| Formula | System | Method | Remark | Optical effective mass of the conduction electrons [m_0] | Plasma energy E_p without background dielectric screening [eV] |
|---|---|---|---|---|---|
| P-3m1 HfS2 doped with 3.1×10^20 cm^-3 Br on S sites (1.04% substitution) | bulk layered compound, periodic impurities in the neutral charge state, lattice vectors from r2SCAN+rVV10 before doping, SOC off | LAK on r²SCAN+rVV10 geometries | the same calculation in HSE06 missed its lab check | 0.720 | 0.771 |
| B-doped InGaZnO4 (R3m, 25% of Zn sites substituted, 3.1×10²¹ cm⁻³) | host crystal with unmixed Ga and Zn layers at its undoped r2SCAN lattice constants, regularly spaced neutral dopants on sites with mirror symmetry only, without spin-orbit effects | TASK on r²SCAN geometries | the same calculation in HSE06 missed its lab check; the host is distorted throughout the cell; another form is close in energy, and other methods may prefer it | 0.680 | 2.49 |